[DFT (r2SCAN)] K4Mg3BeTe4Cl4 (P1): hole self-trapping energy = 0.39 eV, hole polaron level depth (ε_pol − E_VBM) = 1.11 eV
[DFT (r2SCAN)] Al2SnSi2O8 (P-3): bulk modulus K = 102 GPa
[hybrid DFT (HSE06)] Ba10LaMoSn4P12 (P1): theoretical lowest direct bandgap = 0.54 eV
[DFT (r2SCAN)] Sc3Hf6Ti3AsTe23 (0001) (P3): surface energy σ = 0.07 J/m^2
[DFT (r2SCAN)] moganite (silicon dioxide): mass density = 2.63 g/cm^3, formation energy ΔEcp relative to the most competing phases = -388 meV/atom, cohesive energy per atom = 6.47 eV atom⁻¹ [measured: SiO2 (amorphous, fused quartz glass): density 2.2 g/cm³ (293 K); SiO2 (cristobalite): cohesive energy 1845 kJ/mol]
[DFT (r2SCAN)] MgTi3N4 (Cmmm): shear modulus G = 199 GPa, E = 477 GPa
[r2SCAN+rVV10] rock-salt ScS (Fm-3m): shear modulus G = 62 GPa, E = 156 GPa
[r2SCAN+rVV10] CsSnI3 (P4/mbm): shear modulus G = 8 GPa, E = 22 GPa
[r2SCAN+rVV10] L12 Cu3Ag: volume = 12.8 Å^3/atom
[r2SCANh] Sr2SnO4 (strontium orthostannate) (Cmce): heat of formation = -2.64 eV atom⁻¹
[r2SCAN+rVV10] ordered SnTe0.25S0.75 (R3): total magnetic moment per atom = 0.00 μ_B/atom
[DD-r2SCANH with spin-orbit coupling] Ba2TiPoO6 (Fm-3m): lowest direct band-to-band transition energy minus band gap in DD-r2SCANH = 0.00 eV
[DD-r2SCANH with spin-orbit coupling] KGaTe2 (I4/mcm): lowest direct band-to-band transition energy minus band gap in DD-r2SCANH = 0.44 eV
[DFT-LDA] YPdPt2 (P4/mmm): heat of formation = -0.99 eV atom⁻¹
[r2SCAN+rVV10] HoErWB6 (0 4 1) (Pbam): surface energy σ = 2.57 J/m^2
[a learned potential, on slabs that it relaxed and DFT didn't] Pb2IrO4 (Pbam): area-weighted surface energy of the Wulff shape (MLIP-relaxed slabs, no DFT relaxation) = 0.69 J/m^2, percentage area of the dominant form in the equilibrium habit, from slabs optimised with a machine-learned interatomic potential and not DFT = 58 %, Wulff shape flatness (MLIP-relaxed slabs, no DFT relaxation) = 1.11, Wulff shape elongation (MLIP-relaxed slabs, no DFT relaxation) = 2.04, sphericity Ψ of the Wulff construction from slabs optimized with a machine-learned interatomic potential and not with DFT = 0.86
[r2SCAN+rVV10] Sn(BF4)2 (stannous fluoroborate) (C2/m): shear modulus G = 13 GPa, E = 36 GPa
[DFT (r2SCAN)] Bi3In2Ga3O12 (Ia-3d): mass density = 7.90 g/cm^3, formation energy ΔEcp relative to the most competing phases = 9 meV/atom, cohesive energy per atom = 4.44 eV atom⁻¹
[r2SCANh] Zn3Be9PoSe11 (P3m1): theoretical electronic band gap = 3.12 eV
[DFT (r2SCAN)] B8O (R3m): shear modulus G = 202 GPa, E = 462 GPa
[r2SCAN+rVV10] Sc2TeO6 (scandium tellurate) (P321): shear modulus G = 73 GPa, E = 191 GPa
[DFT (r2SCAN)] Zr2Pb (P63/mmc): heat of formation = -0.30 eV atom⁻¹
[DFT (r2SCAN)] BaSi2B2O8 (Pnma): hole self-trapping energy = 1.11 eV, hole polaron level depth (ε_pol − E_VBM) = 2.65 eV
[hybrid DFT (HSE06)] Ga2GeO5 (Pbam): heat of formation = -1.77 eV atom⁻¹
[HSEsol] zinc silicate phase II: theoretical electronic band gap = 4.73 eV [measured: Zn2SiO4 (willemite, R-3): band gap 5.4 eV]
[DFT (r2SCAN)] HfSi (hafnium monosilicide) (I41/amd): mass density = 10.16 g/cm^3, formation energy ΔEcp relative to the most competing phases = 11 meV/atom, cohesive energy per atom = 6.36 eV atom⁻¹, total DOS at the Fermi energy = 0.26 per eV per atom [measured: HfSi (Pnma): density 10.28 g/cm³ (X-ray)]
[DFT (r2SCAN)] Cu2Te3 (1 0 0) (Pmma): workfunction = 4.69 eV
[DFT (r2SCAN)] Zn8Hf9N18 (P3m1): bulk modulus K = 181 GPa
[r2SCAN+U] CrUO4 (chromium uranate) (Pbcn): bulk modulus K = 194 GPa
[DFT (r2SCAN)] Ca3(AsO4)2 (tricalcium arsenate) (C2/c): mass density = 4.05 g/cm^3, formation energy ΔEcp relative to the most competing phases = 21 meV/atom, cohesive energy per atom = 5.15 eV atom⁻¹ [measured: Ca3(AsO4)2 (phase not stated): density 3.62 g/cm³ (described as amorphous powder)]
[DFT (r2SCAN)] Ni2GaAlSi (P3m1), slab: large: r²SCAN ΔE_ads(H) = -0.34 eV, E_ads(H) − E_ads(CO) (r²SCAN) = 0.90 eV
[DFT (PBEsol)] Sc2HfIr (Cmcm), compare: mixture: PBEsol equilibrium volume = 20.19 Å^3/atom, PBEsol formation energy = -0.510 eV atom⁻¹